Crystal, Space group, Functional, Remark, K0 [GPa]
Ag2PbBr4, No. 12, GFN1-xTB (tight binding), doubtful: it relaxed to a cell whose proportions differ from the given one's by over 8%, 30
Ag8TeSe3, No. 1, PET-OMAD-S+D3(BJ) (machine-learned potential), doubtful: it relaxed to a cell whose proportions differ from the given one's by over 8%, 85
TaAu5, No. 189, EAM (force field), -, 150
Li2CdBr4, No. 111, MACE-MPA-0 (machine-learned potential), -, 12
Ca3IrAl3Si2, No. 189, GGA-PBEsol, -, 81
In2Sc3P5, C2/m, PET-OMAD-S (machine-learned potential), -, 91
Co4Ni3Pt3Cu2, No. 139, PET-OMat-S (machine-learned potential), -, 185
AgHg2GaTe4, No. 121, BEEF-vdW, -, 32
HfNbMo6, No. 123, PET-OMat-S (machine-learned potential), -, 216
Cd3Zn4Se7, No. 160, Stillinger-Weber (force field), -, 61
cadmium orthogermanate, No. 121, MACE-MPA-0 (machine-learned potential), -, 61
TeAsBr, No. 156, PET-MAD-S 1.6+D3(BJ) (machine-learned potential), -, 24
Cu2GaAlSeS3, No. 1, GGA-PBEsol, -, 85
Ca2MgH6, No. 164, GGA-PBEsol, -, 55
Li3AgCl4, R3m, GGA-PBEsol, -, 26
MgCdZn3S5, No. 160, r²SCAN, -, 69